CaRh2Ge2 (I4/mmm), r2SCAN structure
functional: LAK + Boltzmann transport with a constant mean free path
remark: the same calculation in r2SCAN missed its lab check; the mean Hall coefficient's sign depends on the scattering that is assumed
apparent carrier concentration from the magnitude of the mean Hall coefficient at 295 K: 14.5 ×10²² cm⁻³
Hall mobility per nm of mean free path at 295 K: 0.234 cm2/V·s

gas-phase dissociative ionization e⁻ + ZnMe(StBu) → Zn(StBu)⁺ + CH3 + 2 e⁻
functional: PBE0-D3(BJ)//ωB97X-D3(BJ)
remark: not checked against measurements
reaction threshold energy from thermochemistry at 0 K: 10.51 eV

O interstitial in amorphous In-Ga-Zn-O (In:Ga:Zn = 5:1:6), site forming a peroxide in charge state 0, one O bonded to Ga (1.88 Å) and Zn (1.98 Å), the other to two Zn (1.98 and 2.01 Å)
functional: HSE06
remark: a learned potential made the glass; not checked against measurements, and a related check on crystals missed; one site in one model; includes a lasting rearrangement of the glass
(2-/0) charge transition level above the VBM: 1.42 eV

CCO* on Mo(110)
functional: r²SCAN+rVV10//rev-vdW-DF2
remark: the same calculation in rev-vdW-DF2 missed its lab check
formation energy E_f with respect to gaseous CH4, H2O and H2: 2.22 eV

Sc-substituted wurtzite AlN (8.33% cation-site substitution), (0001) film with εxx = εyy = +2% in the film plane, one Al44Sc4N48 SQS supercell, all dipoles reversed together via the layered hexagonal structure
functional: r2SCAN
remark: the same calculation in r2SCAN+rVV10 missed its lab check; real films switch at far lower fields
intrinsic coercive field from the maximum slope of the switching path, forward: 25.9 MV/cm
backward-switching intrinsic Ec, from the steepest gradient of the energy–polarization path: 25.9 MV/cm

bare Ru(0001), reaction Ru(dmpd)2 → C14H21Ru* + H* (by C-H scission; Ru(dmpd)2 = bis(2,4-dimethylpentadienyl)ruthenium) at a full inhibitor layer of (dimethylamino)trimethylsilane (bound by SiMe3(NMe2) → SiC5H14N* + ½ H2; 1.9 per nm²), less one molecule per cell,, 1.57 nm² cell
functional: r²SCAN+rVV10
remark: not checked against measurements; the inhibitors move aside, over an unknown barrier
apparent activation energy relative to the separated reactants: -2.09 eV
activation barrier from the adsorbed state: 0.07 eV
increase in TS energy caused by the inhibitor, relative to the uninhibited surface, each at its best site: 1.56 eV
E(adsorbed products) − E(separated reactants): -2.74 eV

gas-phase reaction PH2(OH) → PH + H2O
functional: r²SCAN-D4//PBE0-D3(BJ)
remark: not checked against measurements
ΔH_rxn at 298 K: 194.8 kJ/mol

a-HfO2 (6.7 OH/nm²), H2O adsorbed on a full inhibitor layer of hexanethiol (bound by HexSH + OH* → C6H13S* + H2O; 4.2 per nm²), 1.19 nm² supercell
functional: r²SCAN+rVV10
remark: this method missed its lab check on layers' densities and losses; one patch of a glass that a learned potential made
adsorption energy for molecular (undissociated) adsorption, negative if favourable: -0.76 eV

(0001) LaF3, reaction La* + 3 F* + CH4(g) → La vacancy + LaF2(CH3)(g) + HF(g) at a top La atom (originally bonded to 9 F), 1.33 nm² surface cell
functional: rev-vdW-DF2//r²SCAN+rVV10
remark: r2SCAN+rVV10 missed its lab check on which materials etch
overall reaction energy, normalised to the number of atoms removed: 8.14 eV

aqueous conversion of [CoF5(OH)]³⁻ (octahedral, quintet) to [CoF5(OH)]³⁻ (octahedral, singlet)
functional: ωB97M-V/SMD//B3LYP-D4 with 12 explicit outer waters and a learned potential's vibrations
remark: not checked against measurements; unsure by about 10 kJ/mol; a species may have a lower form
Gibbs energy change under standard-state conditions at 25 °C: 2.0 kJ/mol

zinc-blende GaP (F-43m), Zn on Ga's site next to interstitial H, charge 0, C3v symmetry, local vibrational mode: the 2nd highest of 4, a bend or wag of H across its bond to P, 2-fold degenerate
functional: r2SCAN
remark: less sure, as it changed much in a smaller cell
kinetic energy distribution (KED) fraction for the H atom in the defect: 0.62
squared amplitude of the normalized mass-weighted eigenvector on a P atom 1.41 Å from the defect H: 0.22

free-standing (10-11) film of 6 cation layers cut from hexagonal (P-3m1) La2O3, indices based on a 3.9 × 3.9 × 6.1 Å unit cell, bare surfaces
functional: r²SCAN+rVV10
remark: this method missed its lab check
surface relaxation of the metal-layer spacing d_1,2 compared with the bulk crystal (first layer outermost, mean of both surfaces): 1.1 %
surface relaxation of the metal-layer spacing d_2,3 compared with the bulk crystal (first layer outermost, mean of both surfaces): -1.0 %
surface relaxation of the metal-layer spacing d_3,4 compared with the bulk crystal (first layer outermost, mean of both surfaces): -1.6 %